DFT results

We ran r²SCAN+U on the (010) face of LaMoO4 (space group C2/c, #15) and found that its E_ads(H) on an anion is -0.65 eV.

When the (100) face of zircon-type gadolinium orthovanadate (on: anion) is calculated with r²SCAN+U, the E_ads(H) on an anion is -0.01 eV.

We ran r²SCAN on the (101) face of AgSbTeO6 (space group Imma, #74) (on: anion) and found that its E_ads(H) on an anion is -2.45 eV.

We ran r²SCAN+U on the (11-20) face of lithium zinc vanadate (space group R3, #146) and found that its E_ads(H) on an anion is -0.14 eV.